At the ωB97M-V/SMD//B3LYP-D4 level, the second transition state in the aqueous cleavage of the Ge-Ge bond of GeH2(GeH3)-GeH3 (a cluster model of germanium) by F⁻ (3 further explicit waters, etchant at 1 mol/L, direct path with no adduct; at this point: Ge-O forms and H transfer) shows a q$_{IAO}$(central Ge) of 0.71 e, an IAO charge on the leaving Ge of -0.09 e and a Wiberg bond index of the forming Ge–O bond of 0.33.

At the ωB97M-V/SMD//B3LYP-D4 level, the second intermediate in the aqueous cleavage of the Ge-Ge bond of Ge(GeH3)F2-GeH3 (a cluster model of germanium) by OH⁻ (3 further explicit waters, etchant at 1 mol/L, associative path; at this point: with the bond broken and a new group on the center) shows a q$_{IAO}$(central Ge) of 1.41 e, an IAO charge on the leaving Ge of -0.40 e and a Wiberg bond index of the newly formed Ge–O bond of 0.78.

According to ωB97M-V/SMD//B3LYP-D4, the third transition state in the aqueous cleavage of the Ge-H bond of Ge(SiH3)(OH)2-H (a cluster model of SiGe) by OH⁻ (3 further explicit waters, etchant at 1 mol/L, associative path; at this point: H transfer) has a q$_{IAO}$(central Ge) of 1.29 e and an IAO charge on the leaving H of -0.42 e.

At the ωB97M-V/SMD//B3LYP-D4 level, the intermediate in the aqueous cleavage of the Ge-Si bond of GeH-Si at a corner of a ten-atom cage cut from silicon and capped with H, as on a (111) face, with Si elsewhere (a cluster model of SiGe) by F⁻ (3 further explicit waters, etchant at 1 mol/L, direct path with no adduct; at this point: with the bond broken and a new group on the center) shows a q$_{IAO}$(central Ge) of 0.51 e and an IAO charge on the leaving Si of -0.31 e.

At the ωB97M-V/SMD//B3LYP-D4 level, the fourth intermediate in the aqueous oxidation of the Ge-Si bond of Ge(SiH3)(OH)2-SiH3 (a cluster model of SiGe) by H2O2 with HF (3 further explicit waters, etchant at 1 mol/L, its parts already together, multistep oxidation; at this point: with the bond broken and nothing in its place) shows a q$_{IAO}$(central Ge) of 0.42 e and an IAO charge on the leaving Si of 1.07 e.

According to ωB97M-V/SMD//B3LYP-D4, the second transition state in the aqueous cleavage of the Ge-H bond of GeH(GeH3)2-H (a cluster model of germanium) by OH⁻ (1 further explicit water, etchant at 1 mol/L, direct path with no adduct; at this point: H transfer) has a q$_{IAO}$(central Ge) of 0.58 e and an IAO charge on the leaving H of -0.45 e.

According to ωB97M-V/SMD//B3LYP-D4, the intermediate (INT) along the aqueous-phase pathway for Ge–Si bond breaking by the OH⁻ anion in the Ge(SiH$_3$)$_2$(OH)-SiH$_3$ cluster model of SiGe (3 further explicit waters, etchant at 1 mol/L, direct path with no adduct; at this point: with the bond broken and a new group on the center) has a q$_{IAO}$(central Ge) of 0.81 e and an IAO charge on the leaving Si of -0.27 e.

According to ωB97M-V/SMD//B3LYP-D4, the second intermediate in the aqueous cleavage of the Ge-Si bond of Ge(OH)3-SiH3 (a cluster model of SiGe) by F⁻ (3 further explicit waters, etchant at 1 mol/L, associative path; at this point: with the bond broken and a new group on the center) has a q$_{IAO}$(central Ge) of 1.83 e, an IAO charge on the leaving Si of -0.25 e and a Wiberg bond index of the newly formed Ge–F bond of 0.62.

At the ωB97M-V/SMD//B3LYP-D4 level, the intermediate in the aqueous cleavage of the Ge-H bond of Ge(GeH3)2(SiH3)-H (a cluster model of SiGe) by OH⁻ (3 further explicit waters, etchant at 1 mol/L, direct path with no adduct; at this point: with the bond broken and a new group on the center) shows a q$_{IAO}$(central Ge) of 0.40 e, an IAO charge on the leaving H of -0.60 e and a Wiberg bond index of the newly formed Ge–O bond of 0.75.

According to ωB97M-V/SMD//B3LYP-D4, the second activated complex formed when an aqueous OH⁻ ion cleaves the germanium–silicon bond of the SiGe model compound GeH(SiH$_3$)$_2$-SiH$_3$ (3 further explicit waters, etchant at 1 mol/L, direct path with no adduct; at this point: H transfer) has a q$_{IAO}$(central Ge) of 0.46 e and an IAO charge on the leaving Si of 0.03 e.

According to ωB97M-V/SMD//B3LYP-D4, the second transition state in the aqueous cleavage of the Ge-F bond of [GeF5-F]²⁻ by acid hydrolysis with H3O⁺ (3 further explicit waters, etchant at 1 mol/L, dissociative path; at this point: Ge-O forms) has a q$_{IAO}$(central Ge) of 1.96 e, an IAO charge on the leaving F of -0.59 e and a Wiberg bond index of the forming Ge–O bond of 0.03.

At the ωB97M-V/SMD//B3LYP-D4 level, the intermediate in the aqueous cleavage of the Ge-H bond of Ge(SiH3)3-H (a cluster model of SiGe) by F⁻ (3 further explicit waters, etchant at 1 mol/L, direct path with no adduct; at this point: with the bond broken and a new group on the center) shows a q$_{IAO}$(central Ge) of 0.36 e and an IAO charge on the leaving H of -0.63 e.

According to ωB97M-V/SMD//B3LYP-D4, the third intermediate in the aqueous oxidation of the Ge-Ge bond of GeF3-GeH3 (a cluster model of germanium) by H2O2 (3 further explicit waters, etchant at 1 mol/L, multistep oxidation; at this point: with the bond broken and nothing in its place) has a q$_{IAO}$(central Ge) of 1.01 e and an IAO charge on the leaving Ge of 0.83 e.

According to ωB97M-V/SMD//B3LYP-D4, the second intermediate in the aqueous cleavage of the Ge-Si bond of GeH2(OH)-SiH3 (a cluster model of SiGe) by F⁻ (3 further explicit waters, etchant at 1 mol/L, associative path; at this point: with the bond broken and a new group on the center) has a q$_{IAO}$(central Ge) of 1.23 e, an IAO charge on the leaving Si of -0.26 e and a Wiberg bond index of the newly formed Ge–F bond of 0.56.

According to ωB97M-V/SMD//B3LYP-D4, the fourth transition state in the aqueous cleavage of the Ge-Ge bond of Ge(SiH3)2(OH)-GeH3 (a cluster model of SiGe) by water (3 further explicit waters, in pure water, associative path; at this point: H transfer) has a q$_{IAO}$(central Ge) of 0.80 e and an IAO charge on the leaving Ge of -0.20 e.

At the ωB97M-V/SMD//B3LYP-D4 level, the third intermediate in the aqueous cleavage of the Ge-Sn bond of Ge(OH)3-SnH3 (a cluster model of GeSn) by F⁻ (3 further explicit waters, etchant at 1 mol/L, associative path; at this point: with the bond broken and a new group on the center) shows a q$_{IAO}$(central Ge) of 1.77 e, an IAO charge on the leaving Sn of -0.19 e and a Wiberg bond index of the newly formed Ge–F bond of 0.50.

At the ωB97M-V/SMD//B3LYP-D4 level, the third transition state in the aqueous cleavage of the Ge-Si bond of GeH(SiH3)F-SiH3 (a cluster model of SiGe) by HF2⁻ (3 further explicit waters, etchant at 1 mol/L, associative path; at this point: Ge-F forms and 2 H transfers) shows a q$_{IAO}$(central Ge) of 1.10 e, an IAO charge on the leaving Si of -0.27 e and a Wiberg bond index of the forming Ge–F bond of 0.14.

According to ωB97M-V/SMD//B3LYP-D4, the third transition state in the aqueous cleavage of the Ge-Ge bond of GeH2F-GeH3 (a cluster model of germanium) by HF2⁻ (3 further explicit waters, etchant at 1 mol/L, associative path; at this point: H transfer) has a q$_{IAO}$(central Ge) of 1.29 e and an IAO charge on the leaving Ge of -0.20 e.

According to ωB97M-V/SMD//B3LYP-D4, the second intermediate in the aqueous cleavage of the Ge-H bond of Ge(SiH3)F2-H (a cluster model of SiGe) by OH⁻ (3 further explicit waters, etchant at 1 mol/L, associative path; at this point: with the bond broken and a new group on the center) has a q$_{IAO}$(central Ge) of 1.39 e, an IAO charge on the leaving H of -0.54 e and a Wiberg bond index of the newly formed Ge–O bond of 0.84.

According to ωB97M-V/SMD//B3LYP-D4, the second TS of hydrolytic Ge–Sn bond scission by H2O in aqueous GeH$_2$(OH)-SnH$_3$ (a molecular model of GeSn) (3 further explicit waters, in pure water, direct path with no adduct; at this point: H transfer) has a q$_{IAO}$(central Ge) of 1.17 e and an IAO charge on the leaving Sn of 0.13 e.

According to ωB97M-V/SMD//B3LYP-D4, the third transition state in the aqueous cleavage of the Ge-H bond of GeH(GeH3)2-H (a cluster model of germanium) by water (helped by ethylenediamine) (3 further explicit waters, etchant at 1 mol/L, associative path; at this point: H transfer) has a q$_{IAO}$(central Ge) of 0.57 e and an IAO charge on the leaving H of -0.45 e.

At the ωB97M-V/SMD//B3LYP-D4 level, the second transition state in the aqueous cleavage of the Ge-Si bond of Ge(SiH3)3-SiH3 (a cluster model of SiGe) by OH⁻ (3 further explicit waters, etchant at 1 mol/L, direct path with no adduct; at this point: H transfer) shows a q$_{IAO}$(central Ge) of 0.30 e and an IAO charge on the leaving Si of 0.03 e.

At the ωB97M-V/SMD//B3LYP-D4 level, the intermediate in the aqueous oxidation of the Ge-Sn bond of Ge(OH)3-SnH3 (a cluster model of GeSn) by peracetic acid (3 further explicit waters, etchant at 1 mol/L, multistep oxidation; at this point: with the bond broken and nothing in its place) shows a q$_{IAO}$(central Ge) of 0.84 e and an IAO charge on the leaving Sn of 1.08 e.

According to ωB97M-V/SMD//B3LYP-D4, the second intermediate (Int2) for OH⁻ attack on GeH(SiH$_3$)(OH)-SiH$_3$ (a cluster representing SiGe) leading to Ge–Si bond rupture in water (3 further explicit waters, etchant at 1 mol/L, associative path; at this point: with the bond broken and a new group on the center) has a q$_{IAO}$(central Ge) of 0.99 e and an IAO charge on the leaving Si of -0.28 e.